First-principles data

According to r²SCAN + Boltzmann transport with a constant mean free path, ScNi$_{2}$Si$_{2}$ (space group I4/mmm) (r2SCAN structure) (remark: this method missed its lab check) has a low-field ordinary Hall constant at 295 K for a field applied along the a direction (positive if hole-like) of 1.04 ×10⁻¹⁰ m³/C, a R$_{H}$ (ordinary, B → 0, B ∥ c, T = 295 K, negative if electron-like) of -0.159 ×10⁻¹⁰ m³/C and an orientation-averaged normal Hall coefficient at 295 K (low field, negative for n-type conduction) of 0.640 ×10⁻¹⁰ m³/C.
At the PBEsol + Boltzmann transport with a constant mean free path level, LiRhSn$_{4}$ (space group I4/mcm) (r2SCAN structure) (remark: the same calculation in r2SCAN missed its lab check; a component's sign depends on the scattering that is assumed; may not be converged; so anisotropic that a polycrystal's value can lie far from the mean) shows a low-field ordinary Hall constant at 295 K for a field applied along the a direction (positive if hole-like) of -0.516 ×10⁻¹⁰ m³/C, a R$_{H}$ (ordinary, B → 0, B ∥ c, T = 295 K, negative if electron-like) of 16.4 ×10⁻¹⁰ m³/C and an orientation-averaged normal Hall coefficient at 295 K (low field, negative for n-type conduction) of 5.12 ×10⁻¹⁰ m³/C.
At the PBEsol + Boltzmann transport with a constant mean free path level, Ni$_{5}$Ga$_{3}$Sn$_{2}$ (space group Cmcm) (r2SCAN structure, axes a < c < b) (remark: the same calculation in r2SCAN missed its lab check; so anisotropic that a polycrystal's value can lie far from the mean) shows a low-field ordinary Hall constant at 295 K for a field applied along the a direction (positive if hole-like) of 2.87 ×10⁻¹⁰ m³/C, an initial slope dρ_H/dB of the ordinary Hall resistivity for B ∥ b at 295 K (negative if electron-like) of 0.141 ×10⁻¹⁰ m³/C, a R$_{H}$ (ordinary, B → 0, B ∥ c, T = 295 K, negative if electron-like) of 0.332 ×10⁻¹⁰ m³/C and an orientation-averaged normal Hall coefficient at 295 K (low field, negative for n-type conduction) of 1.12 ×10⁻¹⁰ m³/C.
According to r²SCAN + Boltzmann transport with a constant relaxation time, Sc$_{5}$Pt$_{9}$Si$_{7}$ (space group P$\bar{6}$) (r2SCAN structure) (remark: this method missed its lab check on Hall coefficients for a constant mean free path; so anisotropic that a polycrystal's value can lie far from the mean) has a low-field ordinary Hall constant at 295 K for a field applied along the a direction (positive if hole-like) of 24.2 ×10⁻¹⁰ m³/C, a R$_{H}$ (ordinary, B → 0, B ∥ c, T = 295 K, negative if electron-like) of -29.1 ×10⁻¹⁰ m³/C and an orientation-averaged normal Hall coefficient at 295 K (low field, negative for n-type conduction) of 6.45 ×10⁻¹⁰ m³/C.
According to HSE06 + Boltzmann transport with a constant relaxation time, MgNi$_{3}$B$_{2}$ (space group P6$_{4}$22) (r2SCAN structure) (remark: the same calculation in r2SCAN missed its lab check on Hall coefficients for a constant mean free path; so anisotropic that a polycrystal's value can lie far from the mean) has a low-field ordinary Hall constant at 295 K for a field applied along the a direction (positive if hole-like) of 29.8 ×10⁻¹⁰ m³/C, a R$_{H}$ (ordinary, B → 0, B ∥ c, T = 295 K, negative if electron-like) of -9.72 ×10⁻¹⁰ m³/C and an orientation-averaged normal Hall coefficient at 295 K (low field, negative for n-type conduction) of 16.7 ×10⁻¹⁰ m³/C.
At the r²SCAN + spin-orbit coupling + Boltzmann transport with a constant mean free path level, YNi4P2 (space group P42/mnm) (r2SCAN structure) (remark: the same calculation in r2SCAN missed its lab check) shows a low-field ordinary Hall constant at 295 K for a field applied along the a direction (positive if hole-like) of 1.08 ×10⁻¹⁰ m³/C, a R$_{H}$ (ordinary, B → 0, B ∥ c, T = 295 K, negative if electron-like) of 6.50 ×10⁻¹⁰ m³/C and an orientation-averaged normal Hall coefficient at 295 K (low field, negative for n-type conduction) of 2.89 ×10⁻¹⁰ m³/C.
According to HSE06 + Boltzmann transport with a constant relaxation time, YRh$_{3}$C (space group Pm$\bar{3}$m) (r2SCAN structure) (remark: the same calculation in r2SCAN missed its lab check on Hall coefficients for a constant mean free path; the mean Hall coefficient's sign depends on the scattering that is assumed) has a low-field ordinary Hall constant at 295 K (positive if hole-like) of 37.0 ×10⁻¹⁰ m³/C.
According to r²SCAN + spin-orbit coupling + Boltzmann transport with a constant relaxation time, LuCoGe$_{2}$ (space group Cmcm) (r2SCAN structure, axes a < c < b) (remark: the same calculation in r2SCAN missed its lab check on Hall coefficients for a constant mean free path; so anisotropic that a polycrystal's value can lie far from the mean) has a low-field ordinary Hall constant at 295 K for a field applied along the a direction (positive if hole-like) of 2.54 ×10⁻¹⁰ m³/C, an initial slope dρ_H/dB of the ordinary Hall resistivity for B ∥ b at 295 K (negative if electron-like) of 0.452 ×10⁻¹⁰ m³/C, a R$_{H}$ (ordinary, B → 0, B ∥ c, T = 295 K, negative if electron-like) of 1.29 ×10⁻¹⁰ m³/C and an orientation-averaged normal Hall coefficient at 295 K (low field, negative for n-type conduction) of 1.43 ×10⁻¹⁰ m³/C.
At the r²SCAN + spin-orbit coupling + Boltzmann transport with a constant mean free path level, Ru5Si3 (space group Pbam) (r2SCAN structure, axes c < a < b) (remark: the same calculation in r2SCAN missed its lab check; the mean Hall coefficient's sign depends on the scattering that is assumed; so anisotropic that a polycrystal's value can lie far from the mean) shows a low-field ordinary Hall constant at 295 K for a field applied along the a direction (positive if hole-like) of -0.150 ×10⁻¹⁰ m³/C, an initial slope dρ_H/dB of the ordinary Hall resistivity for B ∥ b at 295 K (negative if electron-like) of 0.938 ×10⁻¹⁰ m³/C, a R$_{H}$ (ordinary, B → 0, B ∥ c, T = 295 K, negative if electron-like) of 0.210 ×10⁻¹⁰ m³/C and an orientation-averaged normal Hall coefficient at 295 K (low field, negative for n-type conduction) of 0.333 ×10⁻¹⁰ m³/C.
According to LAK + Boltzmann transport with a constant relaxation time, W$_{3}$CoB$_{3}$ (space group Cmcm) (r2SCAN structure, axes a < b < c) (remark: the same calculation in r2SCAN missed its lab check on Hall coefficients for a constant mean free path; the mean Hall coefficient's sign depends on the scattering that is assumed) has a low-field ordinary Hall constant at 295 K for a field applied along the a direction (positive if hole-like) of 5.17 ×10⁻¹⁰ m³/C, an initial slope dρ_H/dB of the ordinary Hall resistivity for B ∥ b at 295 K (negative if electron-like) of 0.206 ×10⁻¹⁰ m³/C, a R$_{H}$ (ordinary, B → 0, B ∥ c, T = 295 K, negative if electron-like) of -7.31 ×10⁻¹⁰ m³/C and an orientation-averaged normal Hall coefficient at 295 K (low field, negative for n-type conduction) of -0.648 ×10⁻¹⁰ m³/C.
According to r²SCAN + Boltzmann transport with a constant mean free path, Ni$_{13}$Ga$_{9}$ (space group C2/m) (r2SCAN structure, axes b < c < a) (remark: this method missed its lab check; the bands' parts of the mean Hall coefficient nearly cancel, so unequal scattering could change even its sign) has an orientation-averaged normal Hall coefficient at 295 K (low field, negative for n-type conduction) of -0.366 ×10⁻¹⁰ m³/C.
At the PBEsol + Boltzmann transport with electron-phonon scattering level, CaF2-type PtGa$_{2}$ (remark: the same calculation in r2SCAN missed its lab check on Hall coefficients for a constant mean free path) shows a low-field ordinary Hall constant at 295 K (positive if hole-like) of 1.64 ×10⁻¹⁰ m³/C and a phonon-limited Hall mobility μ$_{H}$ at 295 K of 15 cm²/(V s).
According to LAK + Boltzmann transport with a constant relaxation time, CaGa2 (space group P63/mmc) (r2SCAN structure) (remark: the same calculation in r2SCAN missed its lab check on Hall coefficients for a constant mean free path; the mean Hall coefficient's sign depends on the scattering that is assumed) has a low-field ordinary Hall constant at 295 K for a field applied along the a direction (positive if hole-like) of 56.9 ×10⁻¹⁰ m³/C, a R$_{H}$ (ordinary, B → 0, B ∥ c, T = 295 K, negative if electron-like) of 27.2 ×10⁻¹⁰ m³/C and an orientation-averaged normal Hall coefficient at 295 K (low field, negative for n-type conduction) of 47.0 ×10⁻¹⁰ m³/C.
According to r²SCAN + spin-orbit coupling + Boltzmann transport with a constant relaxation time, LaI (space group P63/mmc) (r2SCAN structure) (remark: the same calculation in r2SCAN missed its lab check on Hall coefficients for a constant mean free path; the structure isn't fully relaxed; without dispersion, so weakly bound layers or chains may lie too far apart; so anisotropic that a polycrystal's value can lie far from the mean) has a low-field ordinary Hall constant at 295 K for a field applied along the a direction (positive if hole-like) of -18.0 ×10⁻¹⁰ m³/C, a R$_{H}$ (ordinary, B → 0, B ∥ c, T = 295 K, negative if electron-like) of -18.0 ×10⁻¹⁰ m³/C and an orientation-averaged normal Hall coefficient at 295 K (low field, negative for n-type conduction) of -18.0 ×10⁻¹⁰ m³/C.
At the r²SCAN + Boltzmann transport with a constant mean free path level, Pt2CuIn (space group P4/mmm) (r2SCAN structure) (remark: this method missed its lab check) shows a low-field ordinary Hall constant at 295 K for a field applied along the a direction (positive if hole-like) of 1.57 ×10⁻¹⁰ m³/C, a R$_{H}$ (ordinary, B → 0, B ∥ c, T = 295 K, negative if electron-like) of 7.99 ×10⁻¹⁰ m³/C and an orientation-averaged normal Hall coefficient at 295 K (low field, negative for n-type conduction) of 3.71 ×10⁻¹⁰ m³/C.
According to r²SCAN + Boltzmann transport with a constant mean free path, Ti2C (space group Fd-3m) (r2SCAN structure) (remark: this method missed its lab check; the bands' parts of the mean Hall coefficient nearly cancel, so unequal scattering could change even its sign) has a low-field ordinary Hall constant at 295 K (positive if hole-like) of 1.84 ×10⁻¹⁰ m³/C.
According to r²SCAN + Boltzmann transport with a constant mean free path, Hf$_{2}$CuSi$_{4}$ (space group Cmcm) (r2SCAN structure, axes c < a < b) (remark: this method missed its lab check; a component's sign depends on the scattering that is assumed; so anisotropic that a polycrystal's value can lie far from the mean) has a low-field ordinary Hall constant at 295 K for a field applied along the a direction (positive if hole-like) of 9.82 ×10⁻¹⁰ m³/C, an initial slope dρ_H/dB of the ordinary Hall resistivity for B ∥ b at 295 K (negative if electron-like) of 0.176 ×10⁻¹⁰ m³/C, a R$_{H}$ (ordinary, B → 0, B ∥ c, T = 295 K, negative if electron-like) of 7.67 ×10⁻¹⁰ m³/C and an orientation-averaged normal Hall coefficient at 295 K (low field, negative for n-type conduction) of 5.89 ×10⁻¹⁰ m³/C.
At the LAK + Boltzmann transport with a constant mean free path level, β′-AgZn (r2SCAN structure) (remark: the same calculation in r2SCAN missed its lab check; the mean Hall coefficient's sign depends on the scattering that is assumed) shows a low-field ordinary Hall constant at 295 K (positive if hole-like) of 0.514 ×10⁻¹⁰ m³/C.
According to LAK + Boltzmann transport with a constant relaxation time, Li$_{2}$IrGa (space group F$\bar{4}$3m) (r2SCAN structure) (remark: the same calculation in r2SCAN missed its lab check on Hall coefficients for a constant mean free path; the mean Hall coefficient's sign depends on the scattering that is assumed) has a low-field ordinary Hall constant at 295 K (positive if hole-like) of 0.225 ×10⁻¹⁰ m³/C.
At the HSE06 + Boltzmann transport with a constant mean free path level, Hf2PdSb3 (space group P-4m2) (r2SCAN structure) (remark: the same calculation in r2SCAN missed its lab check; so anisotropic that a polycrystal's value can lie far from the mean) shows a low-field ordinary Hall constant at 295 K for a field applied along the a direction (positive if hole-like) of 9.14 ×10⁻¹⁰ m³/C, a R$_{H}$ (ordinary, B → 0, B ∥ c, T = 295 K, negative if electron-like) of -0.971 ×10⁻¹⁰ m³/C and an orientation-averaged normal Hall coefficient at 295 K (low field, negative for n-type conduction) of 5.77 ×10⁻¹⁰ m³/C.
At the HSE06 + Boltzmann transport with a constant relaxation time level, LuOs2Si2 (space group I4/mmm) (r2SCAN structure) (remark: the same calculation in r2SCAN missed its lab check on Hall coefficients for a constant mean free path) shows a low-field ordinary Hall constant at 295 K for a field applied along the a direction (positive if hole-like) of 2.01 ×10⁻¹⁰ m³/C, a R$_{H}$ (ordinary, B → 0, B ∥ c, T = 295 K, negative if electron-like) of 1.46 ×10⁻¹⁰ m³/C and an orientation-averaged normal Hall coefficient at 295 K (low field, negative for n-type conduction) of 1.83 ×10⁻¹⁰ m³/C.
At the r²SCAN + Boltzmann transport with a constant relaxation time level, GeP3 (space group R-3m) (r2SCAN structure) (remark: this method missed its lab check on Hall coefficients for a constant mean free path) shows a low-field ordinary Hall constant at 295 K for a field applied along the a direction (positive if hole-like) of -5.40 ×10⁻¹⁰ m³/C, a R$_{H}$ (ordinary, B → 0, B ∥ c, T = 295 K, negative if electron-like) of -4.60 ×10⁻¹⁰ m³/C and an orientation-averaged normal Hall coefficient at 295 K (low field, negative for n-type conduction) of -5.13 ×10⁻¹⁰ m³/C.
According to HSE06 + Boltzmann transport with a constant mean free path, ZrTi$_{2}$O (space group Cmmm) (r2SCAN structure, axes c < a < b) (remark: the same calculation in r2SCAN missed its lab check; the mean Hall coefficient's sign depends on the scattering that is assumed) has a low-field ordinary Hall constant at 295 K for a field applied along the a direction (positive if hole-like) of -0.556 ×10⁻¹⁰ m³/C, an initial slope dρ_H/dB of the ordinary Hall resistivity for B ∥ b at 295 K (negative if electron-like) of 1.12 ×10⁻¹⁰ m³/C, a R$_{H}$ (ordinary, B → 0, B ∥ c, T = 295 K, negative if electron-like) of -2.85 ×10⁻¹⁰ m³/C and an orientation-averaged normal Hall coefficient at 295 K (low field, negative for n-type conduction) of -0.761 ×10⁻¹⁰ m³/C.
According to HSE06 + Boltzmann transport with a constant mean free path, TaReSi (space group Ima2) (r2SCAN structure, axes c < a < b) (remark: the same calculation in r2SCAN missed its lab check) has a low-field ordinary Hall constant at 295 K for a field applied along the a direction (positive if hole-like) of 3.52 ×10⁻¹⁰ m³/C, an initial slope dρ_H/dB of the ordinary Hall resistivity for B ∥ b at 295 K (negative if electron-like) of -11.8 ×10⁻¹⁰ m³/C, a R$_{H}$ (ordinary, B → 0, B ∥ c, T = 295 K, negative if electron-like) of 1.88 ×10⁻¹⁰ m³/C and an orientation-averaged normal Hall coefficient at 295 K (low field, negative for n-type conduction) of -2.13 ×10⁻¹⁰ m³/C.